Simulation summary

r2SCANh gives Li2CaSnGeTe4 (space group Cm, monoclinic) a high-frequency dielectric constant ε_∞ of 10.81, a frequency of the lowest Γ-point optical mode of 31 1/cm and a maximum phonon frequency ω_max at Γ (with NAC) of 343 1/cm.